DFT results

Compound; Space group; Functional; Remark; Result
Ca3Mg7Cu4; C2/m; DFT-r2SCAN; -; "mean Bader basin volume (Ca) 15.7 Å³; mean Bader basin volume (Mg) 12.2 Å³; mean Bader basin volume (Cu) 43.4 Å³"
V2Ni3Rh3; Pmmm; DFT-r2SCAN; metallic, and in good metals electrons carry most of the heat; "bulk over shear modulus 1.94; longitudinal sound speed 6.33 km/s; transverse sound speed 3.50 km/s; mean sound speed 3.90 km/s; Debye temperature 503 K; minimum lattice thermal conductivity 1.4 W/(m K)"
Y6In2CO; Fm-3m; DFT-r2SCAN; -; "wavelength (dip in reflectance) 500 nm; reflectance (dip in reflectance) 46 %"
BaCuCrSe3; P2_1/m; DFT-r2SCAN; -; distance to the next valence band of its spin 0.01 eV
NiFeV4O12; C2; r²SCAN+U; -; "electrons per atom (filled shells, Ni 3d) 8.1; band centre from the valence band top (filled shells, Ni 3d) -3.96 eV; electrons per atom (filled shells, Fe 3d) 6.1; band centre from the valence band top (filled shells, Fe 3d) -3.58 eV; electrons per atom (filled shells, V 3d) 2.9; band centre from the valence band top (filled shells, V 3d) -5.08 eV"
ZrTiW; Imma; DFT-r2SCAN; -; "permittivity at 633 nm (ε1) 6.2; permittivity at 633 nm (ε2) 27"
C22H24N6O12Zn2; P-1; r²SCAN+rVV10; -; "electrons per atom (filled shells, N 2p) 3.3; band centre from the valence band top (filled shells, N 2p) -4.58 eV; electrons per atom (filled shells, H 1s) 0.6; band centre from the valence band top (filled shells, H 1s) -5.79 eV; electrons per atom (filled shells, Zn 3d) 10; band centre from the valence band top (filled shells, Zn 3d) -3.97 eV"
Ni5AuGa4; P4/mmm; DFT-r2SCAN; -; "shear modulus 47.2 GPa; Young's modulus 130 GPa; Poisson ratio 0.38; density 10.4 g/cm³; hydrostatic bulk modulus 178 GPa; universal anisotropy index 5.2"